First-principles data

r2SCAN+D3(BJ) predicts that a freestanding sheet of monoclinic gallium telluride (2 layers) has an average nearest-neighbour interatomic distance of 2.539 angstrom, a z_max − z_min of the atomic positions of 13.00 angstrom and an average layer spacing d_avg of 7.619 angstrom.
HSE06 hybrid DFT predicts that the (110) facet of tetragonal MgGeN2 (magnesium germanium nitride) (I-42d) (10.0 Å film) has an average nearest-neighbour interatomic distance of 1.875 angstrom, a film thickness t from the outermost nuclear positions of 8.559 angstrom and a shortest interatomic distance d_min of 1.730 angstrom.
DFT (PBEsol) predicts that the (110) facet of L21 FeCo2Ga (6.0 Å film) has an average nearest-neighbour interatomic distance of 2.390 angstrom, a film thickness t from the outermost nuclear positions of 4.329 angstrom and a shortest interatomic distance d_min of 2.362 angstrom.
rVV10 gives a freestanding sheet of monoclinic Zr3Ti2S10 (C2/m) (2 layers) an average nearest-neighbour interatomic distance of 2.500 angstrom, a z_max − z_min of the atomic positions of 8.838 angstrom and an average layer spacing d_avg of 5.806 angstrom.
rev-vdW-DF2 gives a freestanding sheet of rhombohedral SnZnSSe (R3m) (1 layer) an average nearest-neighbour interatomic distance of 2.500 angstrom, a z_max − z_min of the atomic positions of 4.911 angstrom and an a of 3.889 angstrom.
r2SCAN meta-GGA gives the (100) facet of monoclinic NbW2Mo8 (C2/m) (5.6 Å film) an average nearest-neighbour interatomic distance of 2.555 angstrom, a film thickness t from the outermost nuclear positions of 4.664 angstrom and a shortest interatomic distance d_min of 2.532 angstrom.
DFT (PBEsol) predicts that a (100) slab of Ir3Ni (about 8 Å thick, with Pt for the outermost Ir) has an average nearest-neighbour interatomic distance of 2.595 angstrom, a z_max − z_min of the atomic positions of 5.609 angstrom and a nearest-neighbour distance from a substitution site to the rest of the slab of 2.627 angstrom.
r2SCAN meta-GGA predicts that the (101) facet of tetragonal Ta4VMn5 (P4/mmm) (11.7 Å film) has an average nearest-neighbour interatomic distance of 2.494 angstrom, a film thickness t from the outermost nuclear positions of 11.08 angstrom and a shortest interatomic distance d_min of 2.257 angstrom.
DFT (PBEsol) predicts that the (001) surface of Ti2Ta2Nb2C3 (C2/m) (21.7 Å film) has an average nearest-neighbour interatomic distance of 2.123 angstrom, a film thickness t from the outermost nuclear positions of 19.41 angstrom and a shortest interatomic distance d_min of 2.084 angstrom.
r2SCAN meta-GGA gives the (001) facet of orthorhombic NbMoSi (Pnma) (8.0 Å film) an average nearest-neighbour interatomic distance of 2.532 angstrom, a film thickness t from the outermost nuclear positions of 6.401 angstrom and a shortest interatomic distance d_min of 2.472 angstrom.
HSE06 hybrid DFT gives the (110) facet of thortveitite-type calcium pyroarsenate (C2/m) (5.5 Å film) an average nearest-neighbour interatomic distance of 1.780 angstrom, a film thickness t from the outermost nuclear positions of 4.279 angstrom and a shortest interatomic distance d_min of 1.654 angstrom.
r2SCAN meta-GGA predicts that the (110) surface of Zr4TiC5 (I4/mmm) (6.9 Å film) has an average nearest-neighbour interatomic distance of 2.238 angstrom, a film thickness t from the outermost nuclear positions of 4.632 angstrom and a shortest interatomic distance d_min of 2.077 angstrom.
r2SCAN meta-GGA predicts that the (110) facet of orthorhombic Mg2Y3Au2AgIn (Amm2) (3.8 Å film) has an average nearest-neighbour interatomic distance of 2.799 angstrom, a film thickness t from the outermost nuclear positions of 3.485 angstrom and a shortest interatomic distance d_min of 2.672 angstrom.
r2SCAN meta-GGA predicts that the (11-20) facet of rhombohedral Hf3ZrC2N2 (R3m) (8.1 Å film) has an average nearest-neighbour interatomic distance of 2.188 angstrom, a film thickness t from the outermost nuclear positions of 6.486 angstrom and a shortest interatomic distance d_min of 2.127 angstrom.
r2SCAN meta-GGA gives the (100) surface of Sc2S (P4/nmm) (10.8 Å film) an average nearest-neighbour interatomic distance of 2.521 angstrom, a film thickness t from the outermost nuclear positions of 9.346 angstrom and a shortest interatomic distance d_min of 2.475 angstrom.
r2SCAN meta-GGA gives the (110) facet of half-Heusler TiRhSb (F-43m) (8.6 Å film) an average nearest-neighbour interatomic distance of 2.524 angstrom, a film thickness t from the outermost nuclear positions of 6.921 angstrom and a shortest interatomic distance d_min of 2.391 angstrom.
r2SCAN meta-GGA predicts that the (10-10) facet of hexagonal Mg2Ni3P (P6_3/mmc) (12.7 Å film) has an average nearest-neighbour interatomic distance of 2.396 angstrom, a film thickness t from the outermost nuclear positions of 11.51 angstrom and a shortest interatomic distance d_min of 2.180 angstrom.
r2SCAN meta-GGA gives the (100) facet of monoclinic Sc5SiS5 (C2/m) (16.5 Å film) an average nearest-neighbour interatomic distance of 2.555 angstrom, a film thickness t from the outermost nuclear positions of 15.18 angstrom and a shortest interatomic distance d_min of 2.455 angstrom.
r2SCAN meta-GGA gives the (100) surface of Mn2Pt5Zn (Pbam) (8.1 Å film) an average nearest-neighbour interatomic distance of 2.606 angstrom, a film thickness t from the outermost nuclear positions of 7.531 angstrom and a shortest interatomic distance d_min of 2.528 angstrom.
DFT (PBEsol) predicts that a (001) slab of Ti4Nb2Mo (about 12 Å thick ({11-20} on the underlying hexagonal axes), with Ta for the outermost Nb) has an average nearest-neighbour interatomic distance of 2.619 angstrom, a z_max − z_min of the atomic positions of 10.69 angstrom and a nearest-neighbour distance from a substitution site to the rest of the slab of 2.552 angstrom.
r2SCAN meta-GGA gives the (001) facet of tetragonal YbNi4P2 (P4_2/mnm) (7.1 Å film) an average nearest-neighbour interatomic distance of 2.292 angstrom, a film thickness t from the outermost nuclear positions of 5.714 angstrom and a shortest interatomic distance d_min of 2.175 angstrom.
DFT (PBEsol) predicts that the (11-20) facet of hexagonal Co2Ni2InSb (P-6m2) (8.5 Å film) (remark: not the ground state) has an average nearest-neighbour interatomic distance of 2.495 angstrom, a film thickness t from the outermost nuclear positions of 7.362 angstrom and a shortest interatomic distance d_min of 2.426 angstrom.
DFT (PBEsol) predicts that a (100) slab of Pd5Ni7 (about 12 Å thick ({10-12} on the underlying hexagonal axes), with Fe for the outermost Pd) has an average nearest-neighbour interatomic distance of 2.457 angstrom, a z_max − z_min of the atomic positions of 10.05 angstrom and a nearest-neighbour distance from a substitution site to the rest of the slab of 2.358 angstrom.
HSE06+D3 predicts that a freestanding sheet of monoclinic Bi2Sb4SeTe8 (Cm) (2 layers) has an average nearest-neighbour interatomic distance of 2.970 angstrom, a z_max − z_min of the atomic positions of 17.80 angstrom and an average layer spacing d_avg of 10.34 angstrom.